Calculated properties

[HSE] intermetallic Nb2MoAl9 (#12), neutral Nb-on-Al antisite defect (Nb_Al) (site 3 of 5), 36 atoms per supercell: density of states within about 0.4 eV of the Fermi level = 0.256 states/eV per atom, spin polarisation near the Fermi level = 0.58 %, net spin moment of the cell = 1.646 μB, largest spin moment on one atom = 0.562 μB
[GGA-PBEsol] Ca5F2N4Ta (#38), neutral Ca vacancy (V_Ca) (5-fold site), 36 atoms per supercell (remark: doubtful: a missing or small moment may come from starting with too little spin, or none): density of states within about 0.4 eV of the Fermi level = 0.089 states/eV per atom
[r²SCAN] As3Ba2Ni2PV2 (#5): density of states within about 0.4 eV of the Fermi level = 0.479 states/eV per atom, spin polarisation near the Fermi level = 41.17 %, largest spin moment on one atom = 1.541 μB, energy of mixing from BaVNiP2 and BaVNiAs2 in the I-4m2 structure = 1.391 meV/atom
[LDA] La2CoPd3Ge4 (lanthanum cobalt palladium germanide) (#99), La-site Y (Y_La) (18-fold site), on 1 of 8 sublattice sites: density of states within about 0.4 eV of the Fermi level = 0.658 states/eV per atom
[HSE] intermetallic Au2InAl3 (#115), neutral Au-on-In antisite defect (Au_In), 24 atoms per supercell: density of states within about 0.4 eV of the Fermi level = 0.277 states/eV per atom
[r2SCAN+SOC] Mg3Ag12Al (P4/mmm), neutral Ag vacancy (site 4 of 5), 32-atom cell: density of states within about 0.4 eV of the Fermi level = 0.289 states/eV per atom
[HSE] intermetallic Ba2Ag4Ga3Al (#21): density of states within about 0.4 eV of the Fermi level = 0.510 states/eV per atom
[GGA-PBEsol] ScTiCu4In2 (P4/mmm), neutral Sc vacancy, 32-atom cell: density of states within about 0.4 eV of the Fermi level = 0.407 states/eV per atom
[HSE] intermetallic TaWCo4 (#186): density of states within about 0.4 eV of the Fermi level = 0.755 states/eV per atom
[r²SCAN] intermetallic Ni4CoAu2In3 (#6): density of states within about 0.4 eV of the Fermi level = 0.632 states/eV per atom, spin polarisation near the Fermi level = -14.22 %, largest spin moment on one atom = 1.958 μB, energy of mixing from Ni4Au3In3 and Ni4Co3In3 in the P2/m structure = 24.22 meV/atom
[r2SCAN+SOC] intermetallic ScRuGa (#189), neutral Sc vacancy (V_Sc), 27 atoms per supercell: density of states within about 0.4 eV of the Fermi level = 0.528 states/eV per atom
[LDA] theta-Al2Cu, Al-site Sb (Sb_Al), 25% Sb substitution: density of states within about 0.4 eV of the Fermi level = 0.310 states/eV per atom